Computed values

Calculations on K3Pr3ZrS8 in R-3m with r2SCAN+rVV10 yield an electron effective mass of 0.67 m₀.

Calculations on Nb2Ir2GeSi in Pm with r2SCAN yield a volume of 18 A^3/atom.

With HSE06, we obtain for KPb2NpCl8 in P2/m a calculated energy gap of 3.0 eV.

Calculations on Sc2Co3Pt in P6_3/mmc with r2SCAN yield an ε2 at 3 eV excluding the intraband (Drude) term of 15 and an ε2 at 5 eV excluding the intraband (Drude) term of 7.9.

With r2SCAN, we obtain for calcium hafnate in Cmcm a calculated energy gap of 4.6 eV.

Calculations on TlCeCoS3 in P2_1/m with r2SCAN+rVV10 yield a D(EF) with spin-orbit interaction of 1.15 per eV per atom.

Calculations on ZnCrIrO6 in P4_2nm with r2SCAN yield a Cr quadrupolar coupling constant CQ (absolute value) of 9.82 MHz and a position of the highest-frequency peak in the chromium NQR spectrum of 4.91 MHz.

Calculations on Sr(SH)Cl in C2/m with r2SCAN+rVV10 shifted to the HSE06 gap yield a direct optical absorption onset E_onset at 1 μm⁻¹ of 5.27 eV, a calculated absorption onset energy minus bandgap of 0.21 eV, a direct optical absorption onset E_onset at 10 μm⁻¹ of 5.75 eV, a direct optical absorption coefficient α at λ = 589 nm of 0.00 per μm and a maximum theoretical PV efficiency for a 0.5-micrometer-thick absorber (direct absorption only) of 0.0 %.